Computed values

- the aqueous equilibrium [Rh(H2O)6]³⁺ + C3H4N2 ⇌ [Rh(C3H4N2)(H2O)5]³⁺ + H2O, ligand, in any protonation state: imidazole: r2SCAN-D4/SMD//B3LYP-D4 with no outer waters (remark: the same calculation in ωB97M-V/SMD missed its lab check; the method's mean absolute error on like measurements is 10.1 log units) lg K for complex formation at 25 °C 14.0